{"compound": "CaAs2O4", "space_group": "I4/mmm", "method": "DFT-PBEsol", "hole conductivity effective mass (directional harmonic mean) [m₀]": 0.461}